Computed values

α-Gd2Mo3O12; r2SCAN+U+rVV10; bulk modulus K 81 GPa
tetragonal CrTiSbO6 (P-421m); r2SCAN+U; bulk modulus K 219 GPa
cubic CdZn3Se4 (P-43m); r2SCAN+rVV10; mass per unit volume 5.43 g/cc; decomposition energy (negative if stable) 13 meV per atom; cohesive energy per atom 2.93 eV/atom
Mg2HfZr2 (I4/mmm); DFT-r2SCAN; formation energy from the elements 0.0 eV/atom
orthorhombic Mn2SnS4 (Pnma); DFT-HSE06; calculated energy gap 2.0 eV
rhombohedral LiGe3SbTe5 (R3m); strained cells' levels (r2SCAN, without spin-orbit coupling); deformation potential constant E1 for electrons 3.3 eV
monoclinic Li2RuO3 (C2/m), (001) facet; DFT-r2SCAN; surface energy per unit area 1.1 J/m^2
cubic Sc2RhIn (Fm-3m), spin-orbit: if heavy; DFT-r2SCAN; logarithmic average phonon frequency ω_log in r2SCAN, including any spin-orbit correction 6.2 meV; defect-free London length λL calculated with r2SCAN, including the spin-orbit correction if any 55 nm; intrinsic coherence length ξ0 (r²SCAN, SOC-corrected where applicable) 146 nm; superconducting gap variation across the Fermi surface (r2SCAN, SOC-corrected where applicable) 22 %; λ⟨ω²⟩ 84.3 meV²